Calculated properties

amorphous In-Ga-Zn oxide (In:Ga:Zn = 1:4:1), O vacancy (charge +1; the missing O was bonded to 1 In and 2 Ga; nearest metals Ga at 1.7 Å, Ga at 2.2 Å, In at 2.5 Å, Ga at 3.1 Å and Ga at 3.4 Å) | LAK on r²SCAN geometries (remark: not checked against measurements; a learned potential made the glass; this form is never the stable one in HSE06) | rms width of the whole ESR spectrum from In, Ga and H hyperfine coupling: 104.7 mT | standard deviation of the complete electron paramagnetic resonance line shape from hyperfine coupling to all indium, gallium and hydrogen nuclei but the single largest contributor: 5.1 mT | spin participation ratio (as a fraction of a cell of about 170 atoms): 0.028
gaseous 1,2,4,5-C6H2F4, name: 1,2,4,5-tetrafluorobenzene | ωB97M-V//ωB97X-D3(BJ) (remark: the ion is at best metastable) | adiabatic electron affinity (AEA): -0.21 eV
thermal ALD of Mo3Si on Si-terminated Mo3Si(110) from MoH2Cp2, then Si2H6, doses: 10 Pa for 2 s then 100 Pa for 10 s, with 5 s purges | a mean-field microkinetic model on r²SCAN+rVV10//rev-vdW-DF2 (worse than guessing on published processes) (remark: this model missed its lab check; growth from the precursor alone may be false; the model has no sink for the precursor's carbon, so any that stays limits growth; no growth of Mo3Si, with solid SiC favoured; that may be false, as this functional puts deposition too far uphill) | net Mo gain per ALD cycle at a substrate temperature of 400 °C: 0.00 atoms/nm² | net Si gain per ALD cycle at a substrate temperature of 400 °C: 0.00 atoms/nm²
amorphous SiO2 with 4.1 OH/nm², inhibitor layer of 1-hexene (bound by BuCHCH2 + H* → C6H13*), 1.45 nm² supercell | optB88-vdW//r²SCAN+rVV10 (remark: r2SCAN+rVV10 missed its lab check on layers' densities and losses; one patch of a glass that a learned potential made; the slab has a lower form; this layer may not form) | maximum coverage before sites run out or added molecules gain over 0.6 eV less than the first: 3.4 molecules per nm²
bare Mo(110), ordered monolayer of the alcohol C12H26O (R-OH → RO* + ½ H2, R = dodecyl), 4.77 molecules per nm², 1 per cell | r²SCAN+rVV10 on rev-vdW-DF2 geometries (remark: not checked against measurements) | ΔE_rxn per molecule (vs uncoated surface + gas, negative if favourable): -2.67 eV | WF of the uncoated surface: 4.76 eV
the reaction CHNH2* → CHNH* + H* on Si-terminated IrSi(011) (axes b < a < c) | harmonic transition-state theory on rev-vdW-DF2 (remark: this method missed its lab check on barriers) | log10 of the forward rate constant in s⁻¹ at 200 °C: 6.1 | log10 of the forward rate constant in s⁻¹ at 300 °C: 7.3 | log10 of the forward rate constant in s⁻¹ at 400 °C: 8.2 | log10 k_b (s⁻¹ per site, unit coverages) at 300 °C: 2.6
MoCl2Br2⁺ + Br + 2e⁻ channel in electron ionization of gaseous MoCl2Br3 | PBE0-D3(BJ)//ωB97X-D3(BJ) (remark: not checked against measurements) | thermochemical threshold E_th(0 K): 9.84 eV
osmium in P63/mmc, No. 194, free-standing (0001) nanofilm (thickness 0.43 nm), thickness 2 ML, temperature 300 K, current direction [1-100] | PBEsol + non-self-consistent spin-orbit coupling on rescaled r²SCAN geometries (remark: not checked against measurements) | width-normalized ballistic conductance at ΔE_F = -0.2 eV: 7.53 G₀/nm | width-normalized ballistic conductance at ΔE_F = -0.1 eV: 7.98 G₀/nm | width-normalized ballistic conductance at ΔE_F = +0.1 eV: 9.58 G₀/nm | width-normalized ballistic conductance at ΔE_F = +0.2 eV: 10.4 G₀/nm
low-density amorphous InGaZnO4 (5.24 g/cm³) with one O atom replaced by F, O site, d(Ga–O) = 1.84, 1.84 Å and d(Zn–O) = 2.04 Å in the defect-free cell | DD-PBE0 (remark: a learned potential made the glass; not checked against measurements; one site in one model) | energy of the oxygen vacancy filling reaction with half a molecule of F2 (defect charge 0 unfilled and +1 filled, Fermi level at the conduction band minimum, negative if favoured): -3.30 eV | energy of the oxygen vacancy filling reaction with half a molecule of F2 (defect charge +2 unfilled and +1 filled, Fermi level at the conduction band minimum, negative if favoured): -5.21 eV
slab model of the monoclinic ZrO2 (111) surface (P21/c, free-standing, 5 cation layers), after replacement of 4 O with 4 NH per 49 Å² on each of the two surfaces | r²SCAN+rVV10 (remark: not checked against measurements; sensitive to the arrangement of H; the k-mesh can miss a band edge) | two-surface average ionization energy (IE): 5.28 eV | electron affinity referenced to the mean vacuum level of the two surfaces: 1.40 eV | calculated E_g (counting any surface states): 3.88 eV
reaction (Cp)* → cyclo[CCHCHCHCH]* + H* on Rh(111) precovered with 3.0 I per nm², surface cell area 1.01 nm² | r²SCAN+rVV10//rev-vdW-DF2 (remark: not checked against measurements; the slab's lower magnetic state isn't used) | reaction energy relative to isolated adsorbed species, without coadsorbate interactions: 0.66 eV
the Σ99 (557)[1-10] symmetric tilt grain boundary in fcc Au | PBEsol (remark: the same calculation in r2SCAN missed its lab check; a lower structure may exist; may depend on the cell's size) | γ_GB: 0.378 J/m2
amorphous gallium zinc oxide with an atomic Ga:Zn ratio of 1:1, O atom (neighbours Ga at 1.83 Å (which has 4 O), Ga at 1.87 Å (3 O), Zn at 2.04 Å (4 O); 3.02 Å from the defect) at an O vacancy (charge +1; the missing O was bonded to 3 Ga; nearest metals Ga at 1.9 Å, Ga at 2.3 Å, Zn at 2.8 Å, Ga at 3.0 Å and Zn at 3.4 Å) | LAK on r²SCAN geometries (remark: not checked against measurements; a learned potential made the glass; this form is never the stable one in HSE06) | A_iso(¹⁷O): -83.0 MHz | principal ¹⁷O hyperfine coupling constant of smallest magnitude: -73.0 MHz | ¹⁷O hyperfine tensor eigenvalue of second-largest magnitude: -74.0 MHz | principal ¹⁷O HFCC (largest in magnitude): -103 MHz
gas-phase reaction BEt3 + HF → BEt2F + C2H6 | transition-state theory on ωB97M(2)//PBE0-D3(BJ) (remark: not checked against measurements; the barrier from the reactants' complex may be much higher) | log10 of the effective first-order rate constant in s⁻¹ for 100 Pa of coreactant at 200 °C: -6.0 | log10 of the effective first-order rate constant in s⁻¹ for 100 Pa of coreactant at 300 °C: -4.4 | log10 of the effective first-order rate constant in s⁻¹ for 100 Pa of coreactant at 400 °C: -3.3
clean p(2×2)-reconstructed Si(100) surface with asymmetric dimers, SiH4 adsorbed, 1.18 nm² supercell | r²SCAN+rVV10 | nearest-neighbor distance from the molecule's H to surface Si: 1.81 angstrom | maximum relative elongation of the molecule's Si–H bonds on adsorption: 6 %
Cu4Lu3Si4 in Immm, No. 71, structure optimized with r2SCAN, axes chosen so that c > b > a | r²SCAN + Boltzmann transport with a constant mean free path (remark: not checked against measurements) | transverse Lorentz-force magnetoresistance Δρ/ρ (mean over three axes, B × MFP = 100 T nm): 1.4 % | transverse Lorentz-force magnetoresistance Δρ/ρ (mean over three axes, B × MFP = 1000 T nm): 36 % | ordinary (orbital) longitudinal magnetoresistance averaged over three axes at a field–mean-free-path product of 100 T nm: 0.44 % | ordinary (orbital) longitudinal magnetoresistance averaged over three axes at a field–mean-free-path product of 1000 T nm: 6.9 %
cubic titanium carbide, W substitutional on Ti (W_Ti) | r2SCAN (remark: not checked against measurements) | principal value of the isotropic elastic dipole tensor, P (positive = expansive): -0.4 eV
an isolated pair of neutral Kr and Re atoms, lowest electronic state found, spin-unrestricted | scalar-relativistic r²SCAN | net unpaired electron count at an internuclear distance of 1.4 Å: 3 | net unpaired electron count at an internuclear distance of 1.5 Å: 3 | net unpaired electron count at an internuclear distance of 1.6 Å: 3 | net unpaired electron count at an internuclear distance of 1.8 Å: 3 | net unpaired electron count at an internuclear distance of 2 Å: 5 | net unpaired electron count at an internuclear distance of 2.2 Å: 5
an isolated pair of neutral Rb and Pb atoms, lowest electronic state found, spin-unrestricted | scalar-relativistic r²SCAN | expectation value of S² at a separation of 2.4 Å: 3.76 | expectation value of S² at a separation of 2.6 Å: 3.76 | expectation value of S² at a separation of 2.8 Å: 3.76
strained H/GaN(0001) (ε_∥ = −1.5%, H-covered away from the active site), reaction CH3* + H* → CH4(g) (recombinative desorption) at two neighbouring top atoms (Ga-CH3 and Ga-H), H adatoms at 0.75 per surface atom, 1.02 nm² cell | transition-state theory on r²SCAN+rVV10 (remark: this method missed its lab check on barriers) | log10(k/s⁻¹) at 700 °C: 0.0 | log10(k/s⁻¹) at 900 °C: 2.2 | log10(k/s⁻¹) at 1100 °C: 3.8
gas-phase DEA reaction GeF4 + e⁻ → GeF3⁻ + F | CCSD(T)//ωB97X-D3(BJ) (remark: not checked against measurements) | thermochemical threshold E_th(0 K): 1.66 eV
F at the Σ13 (31-40)[0001] symmetric tilt grain boundary in hcp Ru, one solute atom per 0.83 nm² | RPBE (remark: the same calculation in r2SCAN missed its lab check) | ΔE_seg for the most stable segregation site, bulk Ru substitutional reference (negative = attractive): -1.80 eV
tetragonal SnO2 (P42/mnm) doped with 8.6×10²⁰ cm⁻³ Hf (3.12% of the Sn sites), periodic neutral impurities, r2SCAN lattice of the undoped host, spin-orbit coupling neglected | r2SCAN (remark: not checked against measurements) | electron–dopant coupling strength (RMS matrix element × cell volume, Δk = 0.66 Å⁻¹, 1.28 eV from the CB edge): 62 eV Å³
interstitial H in amorphous In-Ga-Zn oxide (In:Ga:Zn = 1:3:6), 154-atom sample no. 4, Fermi level at the conduction band minimum, against ½H2 | HSE06 (remark: a learned potential made the glass; the activation energy is too high, to judge by measurements) | formation plus migration energy for long-range diffusion, from the lowest-energy site, charge state +1: 0.41 eV